Calculated properties

O-deficient monoclinic ZrO2 (P21/c) with 3.12% of O sites vacant and uncompensated, lattice-matched to the (001) plane of the polar phase at 0% biaxial strain, in its own lowest-energy orientation, Zr32O62 supercell by DFT-PBEsol (remark: not checked against measurements) → smallest pseudocubic lattice constant 5.052 angstrom, pseudocubic lattice parameter b_pc, with a_pc ≤ b_pc ≤ c_pc 5.254 angstrom, longest pseudocubic lattice parameter 5.270 angstrom
AuMg3 (P63cm), crystal structure from r2SCAN by r²SCAN + Boltzmann transport with a constant mean free path (remark: this method missed its lab check; a component's sign depends on the scattering that is assumed; may not be converged; the bands' parts of the mean Hall coefficient nearly cancel, so unequal scattering could change even its sign) → 295 K ordinary Hall coeff. (low field, B along a, − for electrons, + for holes) 1.80 ×10⁻¹⁰ m³/C, ordinary Hall resistivity per unit field ρ_H/B at 295 K for weak B along c (negative for electron-like conduction) -0.668 ×10⁻¹⁰ m³/C, low-field ordinary Hall constant at 295 K, averaged over field directions (positive if hole-like) 0.974 ×10⁻¹⁰ m³/C
wurtzite GaN (P63mc), vacancy–Si defect pair (V_N–Si_Ga), spin magnetic moments of 1 and 0 μB in charge states +1 and 0, respectively by DFT-HSE06 (remark: the pair isn't bound at some charges; such energies were too low in their lab check) → vertical optical transition energy for electron ionization at q = 0 1.35 eV, vertical emission energy for radiative hole capture at charge state 0 1.86 eV
a-InGaZnO4, Ga atom (bonded to 4 O; 3.67 Å from the defect) at an O vacancy (charge 0; the missing O was bonded to 1 In and 3 Zn; nearest metals Zn at 1.6 Å, Zn at 1.8 Å, In at 1.9 Å, Zn at 2.5 Å and Ga at 3.3 Å) by DFT-r2SCAN (remark: such values missed their lab check; a learned potential made the glass) → C_Q(⁷¹Ga) 12.8 MHz, η_Q 0.25